HSEsol gives MgSc5Cu4Ni2 (Cm, #8) (remark: doubtful: it includes the strain energy of another functional's geometry) an excess enthalpy over a mechanical mixture of Immm MgSc5Cu6 and Immm MgSc5Ni6 of 3.629 meV atom⁻¹.